Calculated properties

## Bi substituting for Cu at the Σ9 (221)[1-10] symmetric tilt grain boundary in fcc Cu, areal density of 1 Bi per 0.39 nm² of interface, extension normal to the interface at 0 K, in-plane cell vectors frozen, 80-site bicrystal, minimum width 5.1 Å, interfaces 12 Å apart, strain relative to the Bi-free bicrystal length, tensile stress positive
DFT-PBEsol results
normal stress σn (ε = 18%): 15.2 GPa